Simulation summary

DFT (PBE) gives Cs2AuYI6 [P4/mmm] a formation energy of -1.26 eV per atom. DFT (PBEsol) predicts that Al5P3As2 [R3m] (remark: doubtful: it includes the strain energy of another functional's geometry) has a formation energy of -0.51 eV per atom.